Computed values

Q: What does RPA@r2SCAN give for YGaI (P-3m1)?
A: The formation energy is -1.29 eV per atom.